Simulation summary

Q: What does r2SCAN with HSE06 band edges give for Cl on O's site in SrAs2O6 (P-31m) (in the growth that favours it most) (remark: further charges may be stable)?
A: The formation energy with Fermi level in mid gap is 1.90 eV.

Q: What does HSE06 give for the V_N defect in TiMg₃BaN₄ (Cm) (crystallographic site 2a located at 0.62, 0, 0.37) (remark: further charges may be stable)?
A: The transition level above valence band (+3/+2) is 0.67 eV, the transition level below conduction band (+3/+2) is 2.66 eV, the transition level above valence band (+2/+1) is 1.41 eV, the transition level below conduction band (+2/+1) is 1.92 eV, the transition level above valence band (+1/0) is 2.62 eV and the transition level below conduction band (+1/0) is 0.71 eV.